Computed values

rSCAN predicts that monoclinic CsRbAgAs in P21/m, monoclinic (on the lattice of CsRbAgSb) has a m_e* of 0.25 m_0.

MACE-MPA-0 (machine-learned potential) predicts that orthorhombic PdAu5In2 in Pmm2, orthorhombic has a compression modulus of 109 GPa.

r2SCAN meta-GGA predicts that trigonal PtIrNi in P3m1, trigonal has a density of 18.05 g/cm³, a mean nearest-neighbour distance of 2.592 angstrom, a lattice constant a of 2.700 angstrom, a c of 13.00 angstrom and an average distance from the Ir site to its 12 nearest neighbors of 2.665 angstrom.

SCAN+rVV10 gives rhombohedral LuMoN2 in R-3m, rhombohedral a density of states N(E) averaged over approximately E_F ± 0.2 eV of 0.369 states/eV per atom and an avg. Fermi velocity v_F of 4.751 10⁵ m/s.

r2SCAN meta-GGA predicts that Rh5Al3 in Cmmm (-1% biaxial strain in the (010) plane) has an atomic volume of 13.4 Å³ per atom.

r2SCAN meta-GGA gives tetragonal HfAg8 in I4/mmm, tetragonal a density of states N(E) averaged over approximately E_F ± 0.2 eV of 0.531 states/eV per atom.

MACE-MPA-0 (machine-learned potential) predicts that trigonal Ba3Ta2CrO9 in P-3m1, trigonal (+1% uniaxial strain along [0001]) has an energy difference ΔE with respect to the unstrained lattice of 0.618 meV/atom and a σ (uniaxial, tension positive) of 1.363 GPa.

r2SCAN meta-GGA predicts that tetragonal TaNbMn2Ni4 in P4/mmm, tetragonal (-1% uniaxial strain along [001]) has a lattice constant a of 3.700 angstrom, a c of 7.422 angstrom, a density of 10.11 g/cm³, a mean nearest-neighbour distance of 2.612 angstrom, a distance from nickel to the closest atom in its first coordination shell of 2.611 angstrom and a first-shell Ni bond distance (max.) of 2.630 angstrom.

r2SCAN meta-GGA predicts that WFe5 in P-62m (remark: doubtful) has an E_f of 0.60 eV per atom.

HSE06+D3 gives monoclinic C5H5FIN in P21/m, monoclinic (at 3 GPa) a calculated bandgap of 2.87 eV.

GGA-PBEsol gives rhombohedral RbSmO2 in R-3m, rhombohedral (-0.75% uniaxial strain along [0001]) an average lateral strain of 0.134 %.

r2SCAN meta-GGA gives scheelite-type gadolinium arsenate a maximum site-projected spin moment of 6.893 Bohr magnetons.

AM05 predicts that monoclinic YScO4 in Cm, monoclinic (+1% biaxial strain in the (001) plane, other dimensions held) has a calculated bandgap of 3.43 eV.

r2SCAN+rVV10 gives trigonal PbB2O3F2 in P31m, trigonal a hole eff. mass (directional harmonic avg.) of 1.715 m_0.

PBE0 predicts that γ-magnesium hydride in Pbcn, orthorhombic (+0.8% uniaxial strain along [010]) has a calculated bandgap of 5.51 eV.

evGW@r2SCAN gives cubic rubidium calcium hydride in Pm-3m, cubic (+1.6% biaxial strain in the (001) plane) a calculated bandgap of 7.30 eV.

r2SCAN+SOC predicts that orthorhombic Nb2VNi in Ama2, orthorhombic (+1.6% uniaxial strain along [010]) has a calculated bandgap of 0.00 eV.

MACE-MPA-0 (machine-learned potential) predicts that rhombohedral Ru3Co2Ga5 in R-3m, rhombohedral (remark: without LO-TO splitting) has a highest Γ-point phonon frequency of 223 1/cm.

HSE06+D3(BJ) predicts that triclinic C26H10N4O4 in P-1, triclinic (remark: doubtful: it includes the strain energy of another functional's geometry) has an E_f of 0.08 eV per atom.

PET-OMat-S (machine-learned potential) gives Ba2AuCuAs2 in P-6m2 (remark: without LO-TO splitting) a highest Γ-point phonon frequency of 153 1/cm.

r2SCAN meta-GGA gives tetragonal Sc2Pd2Pb in P4/mbm, tetragonal (remark: doubtful) a density of states N(E) averaged over approximately E_F ± 0.2 eV of 0.473 states/eV per atom.

r2SCANh gives phenanthrene (C14H10) (at 3 GPa) a calculated E_g^dir of 3.261 eV.

DFT-LDA gives Y4SiPTeSe in Imma (C2/m order with 100% unlike pairs) a density of states N(E) averaged over approximately E_F ± 0.4 eV of 0.268 states/eV per atom.

GGA-PBEsol gives scheelite-type potassium pertechnetate (+1.6% biaxial strain in the (001) plane, other dimensions held) a lowest Γ-point phonon frequency excluding acoustic modes (imaginary reported as negative) of 62.73 1/cm, a mean high-frequency relative permittivity of 2.747, a static refractive index n(0) averaged over directions of 1.657 and a birefringence Δn (n_e − n_o) of 0.044.